formula & symmetry & case & theory & remark & energy of substitution [eV] \\
\hline
B2 NiAl & Pm$\bar{3}$m, no. 221 & point defect $\mathrm{Pb_{Al}}$, 1 in 16 & PET-OMAD-S (machine-learned potential) & - & 2.9 \\
α-Pt$_{2}$Si & - & point defect $\mathrm{Ni_{Pt}}$, 1 in 16 & DFT-PBEsol & - & 0.5 \\
C15 Laves phase BaPd$_{2}$ & Fd$\bar{3}$m, no. 227 & point defect $\mathrm{Ag_{Pd}}$, 1 in 16 & SCAN & doubtful: it includes the strain energy of another functional's geometry & 0.8 \\
Li6F5Cl & P2/m & O substituting for F (site 2 of 3), 1 in 10 & DFT (LDA) & doubtful: it relaxed to a cell whose proportions differ from the given one's by over 8% & 3.7 \\
alpha-ThSi2-type LaSi$_{2}$ & I4$_{1}$/amd, no. 141 & point defect $\mathrm{Ga_{Si}}$, 1 in 20 & PET-OMAD-S (machine-learned potential) & - & -0.3 \\
ZrSSe & P1, no. 1 & point defect $\mathrm{Ga_{Zr}}$ (next to 3 S and 3 Se), 1 in 12 & rVV10 & - & 4.0 \\
HfZr$_{3}$O$_{8}$ & Amm2, no. 38 & point defect $\mathrm{Sc_{Zr}}$ (site 1 of 2), 1 in 6 & MACE-MPA-0 (machine-learned potential) & - & 1.6 \\
Nb & - & vanadium at a substitutional site, 1 in 32 & DFT-PBEsol & doubtful & 0.2 \\
GeBi$_{2}$Sb$_{2}$Te$_{7}$ & P3m1, no. 156 & point defect $\mathrm{Pb_{Bi}}$ (site 1 of 2), 1 in 6 & DFT-r2SCAN & doubtful: it includes the strain energy of another functional's geometry & 0.0 \\
MoN & P6$_{3}$/mmc, no. 194 & point defect $\mathrm{Sn_{Mo}}$ (site 1 of 2), 1 in 16 & DFT-PBEsol & - & 4.3 \\
tetragonal WSi$_{2}$ & I4/mmm, no. 139 & point defect $\mathrm{Mo_{W}}$, under -1.2% of biaxial strain in the (001) plane, 1 in 9 & DFT-PBEsol & - & -0.5 \\
CdCl2 & - & Br substituting for Cl in a sheet, 1 in 24 & TPSS & doubtful: it includes the strain energy of another functional's geometry & 0.2 \\